{"compound": "orthorhombic manganese tungsten selenide MnW17Se36", "space_group": "#38", "method": "HSE06+D3", "density [g/cm³]": 9.67}
{"compound": "orthorhombic TaMnAl intermetallic", "space_group": "#74", "method": "r2SCAN", "formation energy [eV/atom]": -0.31}
{"compound": "orthorhombic Ba3CuAu2 intermetallic", "space_group": "#62", "method": "r2SCAN+rVV10", "volume [Å³/atom]": 32.5}
{"compound": "trigonal La8PbSrSi6O26", "space_group": "#143", "method": "r2SCAN", "formation energy [eV/atom]": -3.45}
{"compound": "tetragonal yttrium carbide Y3C4", "space_group": "#128", "method": "r2SCAN", "density [g/cm³]": 4.96, "energy above competing phases [meV/atom]": -8, "cohesive energy [eV/atom]": 6.59, "states at Fermi level [per eV per atom]": 0.20}
{"compound": "triclinic yttrium rhodium fluoride Y11RhF36", "space_group": "#1", "method": "r2SCAN", "volume [Å³/atom]": 11.5}
{"compound": "triclinic MnW7P16O56", "space_group": "#2", "method": "r2SCAN+U", "remark": "the magnetic order is undecided", "net magnetic moment [μB/atom]": 0.21}
{"compound": "monoclinic barium titanium oxide Ba3Ti3O8", "space_group": "#12", "system": "(001) face", "method": "r2SCAN", "adsorption energy of whole H2 in r2SCAN [eV]": -0.11}
{"compound": "orthorhombic barium bismuth iron selenide Ba2BiFeSe5", "space_group": "#62", "method": "HSE06", "calculated band gap [eV]": 1.82}
{"compound": "tetragonal LaSc4Au5 intermetallic", "space_group": "#123", "method": "r2SCAN+rVV10", "calculated band gap [eV]": 0.00}
{"compound": "ZrTiC", "space_group": "C2/m", "system": "face: (1 0 1), rich: C", "method": "r2SCAN", "surface energy of the lowest termination of (101) at the C-rich limit [J/m²]": 1.90, "work function of the lowest termination of (101) at the C-rich limit [eV]": 3.66}
{"compound": "tetragonal lead tin telluride Pb3SnTe4", "space_group": "#123", "method": "HSE06+D3", "calculated least direct gap [eV]": 0.51, "calculated band gap with spin-orbit coupling [eV]": 0.00, "density [g/cm³]": 8.11, "energy above competing phases [meV/atom]": 6}
{"compound": "rhombohedral InCdPS", "space_group": "#160", "system": "donors: 5, acceptors: 5, bias: 0.3", "method": "HSE06 with spin-orbit coupling", "calculated excess of its least direct gap over that gap [eV]": 0.00, "density-of-states mass of the n side's electrons [mₑ]": 0.15}
{"compound": "GdPtGa2", "space_group": "Cmcm", "method": "r2SCAN", "shear modulus [GPa]": 56, "Young's modulus [GPa]": 144}
{"compound": "triclinic Sr3Ca4Co4GeP8O32", "space_group": "#1", "method": "r2SCAN+U", "volume [Å³/atom]": 12.7}
{"compound": "monoclinic Ba2GeN", "space_group": "#14", "method": "r2SCAN+rVV10", "volume [Å³/atom]": 29.3}